{"formula": "ordered Ta₀.₂₅Nb₀.₇₅NBr", "sg": "P3m1, No. 156", "xc": "SevenNet-l3i5 (machine-learned potential)", "remark": "doubtful: it includes the strain energy of another functional's geometry", "energy of mixing from NbNBr and TaNBr in the P3m1 structure [meV/atom]": -6.629}
{"formula": "TaNbN2Br2", "sg": "P3m1", "xc": "SCAN", "remark": "doubtful: it includes the strain energy of another functional's geometry", "energy of mixing from NbNBr and TaNBr in the P3m1 structure [meV/atom]": -16.89}